orthorhombic ordered Hf₀.₂₅Ti₀.₇₅O₂ (C222, no. 21); revPBE; electron effective mass m*: 0.71 m0
trigonal Al₃PAs₂ (P3m1, no. 156); PBE+D3(BJ); electron effective mass m*: 0.32 m0
cubic CaF₂, ε_biax = -0.5% in the (111) plane; DFT (LDA); electron effective mass m*: 0.55 m0
orthorhombic ordered SnS₁.₅Se₀.₅ (Imm2, no. 44), -2.4% uniaxial deformation along [100]; GLLB-SC; electron effective mass m*: 0.41 m0